DFT results

DFT-PBE predicts that GeInSbSe4 [I-4m2] (on the lattice of GeBiSbSe4) (remark: doubtful) has a N(E) within ~0.2 eV of EF of 0.311 states/eV per atom.
DFT-PBE predicts that Ni3IrGe2Si2 [#107] has a N(E) within ~0.2 eV of EF of 0.237 states/eV per atom.
DFT (r2SCAN) predicts that ZrNbCSi [#160] has a N(E) within ~0.2 eV of EF of 0.684 states/eV per atom and an average Fermi velocity of 3.524 10⁵ m/s.
rSCAN gives SrFe2P2 [#139] a N(E) within ~0.2 eV of EF of 0.465 states/eV per atom.
GFN1-xTB (tight binding) gives NbSi4C5 [#119] (ε_[001] = +0.5%, uniaxial) a N(E) within ~0.2 eV of EF of 0.449 states/eV per atom, an E_strained − E_unstrained of 0.126 meV per atom and a uniaxial normal stress (compression negative) of 0.988 GPa.
DFT-PBEsol gives PtNi3GeSi3 [Pm] (+4.5% biaxial strain in the (010) plane) a N(E) within ~0.2 eV of EF of 0.355 states/eV per atom, an E_strained − E_unstrained of 21.12 meV per atom and a mean in-plane stress σ∥ (positive = tensile) of 4.718 GPa.
DFT-PBE predicts that SrPbO3 [#221] (remark: doubtful) has a N(E) within ~0.2 eV of EF of 0.129 states/eV per atom.
DFT-PBE predicts that B2 RuZr [#221] has a N(E) within ~0.2 eV of EF of 0.304 states/eV per atom, an average Fermi velocity of 5.992 10⁵ m/s, a Drude plasma energy ħω_p averaged over directions of 4.698 eV and a ρ0λ averaged over transport directions of 17.02 10⁻¹⁶ Ω m².
LAK predicts that VMoS5 [#107] has a N(E) within ~0.2 eV of EF of 0.641 states/eV per atom.
vdW-DF2 predicts that BaBiO3 [#221] has a N(E) within ~0.2 eV of EF of 0.198 states/eV per atom and a relative energy vs. the C2/m polymorph of 43.58 meV per atom.
WC gives Fe4N [#221] (nonmagnetic calculation) a N(E) within ~0.2 eV of EF of 2.096 states/eV per atom.
DFT-PBE gives TiSi [#65] (+3% biaxial strain in (001), no Poisson relaxation) a N(E) within ~0.2 eV of EF of 0.643 states/eV per atom, an E_strained − E_unstrained of 17.93 meV per atom and a mean in-plane stress σ∥ (positive = tensile) of 7.346 GPa.
DFT-PBE predicts that SnCuPF [P4/mmm] (+3% shear strain between [001] and [100]) has a N(E) within ~0.2 eV of EF of 0.151 states/eV per atom, an average Fermi velocity of 11.78 10⁵ m/s, an E_strained − E_unstrained of 1.038 meV per atom and a tangential stress of 0.622 GPa.
LDA (VWN) predicts that LuSi [#63] has a N(E) within ~0.2 eV of EF of 0.474 states/eV per atom and an average Fermi velocity of 4.965 10⁵ m/s.
DFT-PBEsol gives Ti3Cu [#223] (remark: doubtful: the average over energy may be far from the value at the Fermi level itself, and can even change the other way) a N(E) within ~0.2 eV of EF of 1.274 states/eV per atom.
DFT (LDA) gives ZrRuSi [#189] a N(E) within ~0.2 eV of EF of 0.462 states/eV per atom.